Calculated properties

According to BLYP, the neutral Al vacancy (site 5 of 7) in CoAl3 (P-1) (32-atom cell) has a N(E) within ~0.4 eV of E_F of 0.374 states/eV per atom.
According to PET-MAD-S 1.6+D3(BJ) (machine-learned potential), ordered Hf0.75Ti0.25S1.25Se0.75 (Cm) has a lowest Γ-point phonon frequency excluding acoustic modes (imaginary reported as negative) of 57.43 cm⁻¹.
At the r²SCAN level, the cation-ordered orthorhombic ZnTiN2(010) surface (13.0 Å film) shows an ionisation energy of 4.6 eV.
According to r²SCAN, Ba2Ti2PN3 (Imma) (remark: doubtful: the cell and its end members may not have kept one structure) has a BaTiN2–BaTiP2 mixing energy (P4/nmm endmembers as reference) of 103.8 meV per atom.
According to DFT-LDA, V2IrCo2 (P4/mbm) has a calculated band gap of 0.0 eV.
At the AM05 level, a Fe substitutional on Pt in hexagonal PtSn (1 in 16) (remark: doubtful: it includes the strain energy of another functional's geometry) shows a substitutional energy of 1.6 eV.
At the HSE level, MgZn2Te3 (Cmc21) shows a ΔH_f of -0.7 eV/atom.
At the HSE level, a Sb substitutional on Te (site 2 of 4) in ordered W0.5Mo0.5STe (Pm) (1 in 8) (remark: doubtful: it includes the strain energy of another functional's geometry) shows a substitutional energy of 1.3 eV.
According to MACE-MPA-0 (machine-learned potential), LaCo2GeN (Cmcm) has a K_0 of 115 GPa.
According to r²SCAN, FeCo3Ni8 (P-31m) has a N(E) within ~0.4 eV of E_F of 0.927 states/eV per atom, a spin polarization near E_F of -69.93 % and a maximum spin magnetic moment on a single atom of 3.041 Bohr magnetons.
According to HSE, CrB-type ZrSi has a N(E) within ~0.4 eV of E_F of 0.265 states/eV per atom.
According to r²SCAN, Sc substituting for Ca in Ca2Pt3CuGa4 (P-4m2) (1 in 8) has a substitutional energy of 0.3 eV.
At the PBEsol+DMFT level, C14 TiZn2 shows a highest long-lived on-site d-electron moment in the paramagnetic (PM) phase of 0.760 Bohr magnetons and a largest unscreened (instantaneous) d-shell local moment of 1.863 Bohr magnetons.
According to GGA-PBEsol, ordered Hg0.25Zn0.75S0.75Se0.25 (P3m1) has an elastic constant C13 of 45.23 GPa, an elastic constant C33 of 132.6 GPa, an elastic constant C44 of 22.30 GPa and a VRH Poisson's ratio of 0.330.
According to r²SCAN, neutral antisite Ge on the Co sublattice in Co3Ga3Ge (R-3m) (28-atom cell) has a N(E) within ~0.4 eV of E_F of 0.427 states/eV per atom, a spin polarization near E_F of -0.41 %, a total magnetic moment per cell of 5.143 Bohr magnetons and a maximum spin magnetic moment on a single atom of 0.685 Bohr magnetons.
At the HISS level, TaRu3 (P63/mmc) shows a N(E) within ~0.4 eV of E_F of 0.792 states/eV per atom.